DFT results

crystal; case; functional; remark; singlet–triplet splitting ΔEST (singlet minus triplet, no ZPE) [eV]
gaseous CoCl(CO)2; name: dicarbonylchlorocobalt; r2SCAN-D4//ωB97X-D3(BJ); the singlet is spin-contaminated, so the true gap is probably about twice this; 0.46